Computed values

## zinc-blende Si0.5Ge0.5 in F-43m, Si_i center, an ordered alloy, charge +2, Td symmetry
DFT (r2SCAN) results
remark: further local modes may be missing
average Si–Si bond length over 4 bonds to the defect Si in a 64-site supercell with one k-point: 2.477 Å
total spin magnetic moment: 0 μB